DFT results

crystal  space group  case  method  remark  result
V₄W (101̄1)  R3̄m, rhombohedral  t_film = 10.6 Å  HSE  -  D(E) averaged from about 0.2 eV below to about 0.2 eV above EF 0.833 states/eV per atom
Mn₅Rh (101̄0)  P6̄2m, hexagonal  t_film = 11.3 Å  DFT-LDA  doubtful: the cells may be in different spin or electronic states, so their differences needn't come from the stated change  D(E) averaged from about 0.2 eV below to about 0.2 eV above EF 1.358 states/eV per atom
Ir₇Rh₃ (010)  C2/m, monoclinic  t_film = 7.6 Å  r2SCAN+SOC  -  D(E) averaged from about 0.2 eV below to about 0.2 eV above EF 1.422 states/eV per atom
Al₄NbNi₂Ta (010)  Cm, monoclinic  t_film = 9.4 Å  BEEF-vdW  -  D(E) averaged from about 0.2 eV below to about 0.2 eV above EF 0.749 states/eV per atom
Hf₂O  -  (001)-oriented film, approximately 8 Å thick  r²SCAN  -  D(E) averaged from about 0.2 eV below to about 0.2 eV above EF 0.619 states/eV per atom
As₆Sc₅Ti (010)  C2/m, monoclinic  t_film = 5.7 Å  HSE  -  D(E) averaged from about 0.2 eV below to about 0.2 eV above EF 0.390 states/eV per atom
NbMo4  I4/m  (100) surface, 3.5 Å film  r²SCAN  -  D(E) averaged from about 0.2 eV below to about 0.2 eV above EF 0.976 states/eV per atom
BaS₃Sc₂  P3̄m1, trigonal  -  DFT-LDA  -  D(E) averaged from about 0.2 eV below to about 0.2 eV above EF 0.476 states/eV per atom
TaS5  P21/m  sheet, 1 layer  r2SCAN+D3(BJ)  -  D(E) averaged from about 0.2 eV below to about 0.2 eV above EF 0.258 states/eV per atom
Mg₅NiPd₄  P4/mmm, tetragonal  -  DFT-LDA  doubtful  D(E) averaged from about 0.2 eV below to about 0.2 eV above EF 0.338 states/eV per atom
marcasite-type ruthenium dinitride  -  -  optPBE-vdW  -  D(E) averaged from about 0.2 eV below to about 0.2 eV above EF 0.429 states/eV per atom
CaCuIrLa  Amm2, orthorhombic  -  r2SCAN+SOC  -  D(E) averaged from about 0.2 eV below to about 0.2 eV above EF 0.550 states/eV per atom; average vF 3.986 10⁵ m/s